zircon-type ZrSiO4, C_O defect by hybrid DFT (HSE06) (remark: this charge state isn't settled) => nearest-neighbor C-Si distance (charge state 0) 1.79 Å, off-center distance of the C dopant, charge state 0 0.18 Å, nearest-neighbor C-Si distance (charge state -1) 1.75 Å, off-center distance of the C dopant, charge state -1 0.04 Å, nearest-neighbor C-Si distance (charge state -2) 1.71 Å, off-center distance of the C dopant, charge state -2 0.04 Å